DFT results

Tl2Ag2SnTe4 in Fmm2 / r2SCAN+rVV10 shifted to the HSE06 gap / refractive index at long wavelengths 3.49 / electronic permittivity 12.2 / refractive index at 589 nm 4.15 / birefringence at long wavelengths 0.195 / birefringence at 589 nm 1.130 / onset of direct absorption at 1 per μm 1.19 eV
titanium niobium gallium carbide Ti$_{2}$Nb$_{4}$Ga$_{3}$C$_{3}$ in C2/c / r2SCAN meta-GGA / field gradient Vzz (Ti) 1.02 ×10²¹ V/m² / field gradient's asymmetry (Ti) 0.39 / quadrupole coupling size (Ti) 6.09 MHz / highest NQR line (Ti) 1.28 MHz
Ca$_{3}$Ni$_{3}$Cu intermetallic in Cmcm / r2SCAN meta-GGA (remark: metallic, and in good metals electrons carry most of the heat) / bulk over shear modulus 2.17 / longitudinal sound speed 4.79 km/s / transverse sound speed 2.56 km/s / mean sound speed 2.86 km/s / Debye temperature 318 K / minimum lattice thermal conductivity 0.77 W/(m K)
Sr$_{2}$PdCuIn$_{4}$ intermetallic in Amm2 / r2SCAN meta-GGA / states at the Fermi level 0.39 per eV per atom
Nb$_{2}$Co intermetallic in I4/mcm / r2SCAN meta-GGA / resistivity times mean free path along worst axis 13.2 ×10⁻¹⁶ Ω m²
magnesium molybdenum fluoride MgMoF$_{5}$ in P2$_{1}$/c / r2SCAN+U / magnetic moment 0.43 μB/atom
C17H14N2O2 in P-1 / r2SCAN+rVV10 / electron density of states mass 9.8 m_e / effective density of conduction states at 300 K 7.7e+20 per cm³ / distance to the next conduction band 0.07 eV / hole mass 14 m_e / hole density of states mass 12 m_e / effective density of valence states at 300 K 1.1e+21 per cm³
CdZrCl6 in P-31m / r2SCAN+rVV10 / nearest neighbours (Zr–Cl) 2.48 Å / nearest neighbours (Cd–Cl) 2.64 Å
Y2Rh4IrB4 in Fmmm / r2SCAN meta-GGA / elastic constant (C11) 404 GPa / elastic constant (C12) 118 GPa / elastic constant (C13) 111 GPa / elastic constant (C22) 324 GPa / elastic constant (C23) 160 GPa / elastic constant (C33) 384 GPa
silver rhodium neptunium sulfide Ag$_{3}$Rh$_{2}$NpS$_{6}$ in C2/m / r2SCAN meta-GGA / formation energy -0.74 eV/atom
RbNaHfBr6 in P-31c / r2SCAN+rVV10 / calculated least direct gap 3.91 eV / calculated band gap with spin-orbit coupling 3.76 eV
V$_{6}$IrSn intermetallic in Pm$\bar{3}$ / r2SCAN meta-GGA / permittivity at 633 nm (ε1) -2.1 / permittivity at 633 nm (ε2) 34